First-principles data

GaS, atomically thin sheet
functional: DFT (PBEsol)
electron affinity: 3.73 eV